| crystal | space group | system | method | remark | result | experimental value |
|---|---|---|---|---|---|---|
| B2 C1 Nd1 Ni2 | I4/mmm | - | PBEsol | - | a 3.588 Å; c-axis length 10.11 Å | a = 3.686 Å (298 K) |
| (100) Ni2 P2 Sr1 surface | I4/mmm | 3.9 Å film | HSE06 | doubtful: it includes the strain energy of another functional's geometry | surface energy σ 0.77 J/m² | - |
| S2 Se2 Ta1 W1 | - | As incorporated on the Se sublattice (next to 1 Ta and 2 W) in a sheet, 1 in 12 | r2SCAN+SOC | doubtful: it includes the strain energy of another functional's geometry | energy of substitution 1.67 eV | - |
| (010) In2 Mn1 S6 Zr2 surface | C2/m | 10.9 Å film | HISS | not the ground state | VBM depth below vacuum 5.86 eV | - |
| (100) dittmarite-type KH2MnPO5 surface | - | 5.7 Å film | r2SCAN | not the ground state | VBM depth below vacuum 4.48 eV | - |
| Ge1 S4 Se6 Sn4 | P1 | Sb incorporated on the Sn sublattice (site 4 of 4), 1 in 8 | HSE06+D3(BJ) | - | theoretical largest energy gap near the Fermi level 0.550 eV; theoretical energy of the lowest unoccupied state relative to the highest occupied state 0.000 eV | - |
| PtSnV2Se8 | C2/m | sheet, 2 layers | r2SCAN+D3(BJ) | doubtful: the cells may differ in a second way, such as a distortion that only some of them made, so their differences needn't come from the stated change | electron work function 5.71 eV | - |
| Ag1 In2 Ni3 | P-6m2 | - | r2SCAN | - | mean density of states in a window of roughly ±0.4 eV centred on EF 0.700 states/eV per atom | - |